Calculations on tetragonal TaTi₆Nb₅Al₁₂ (I4mm, #107) with BEEF-vdW (remark: doubtful: it includes the strain energy of another functional's geometry) yield a formation energy referenced to the P4/mmm phases of TiNbAl₂ and TaTiAl₂ of 0.514 meV/atom.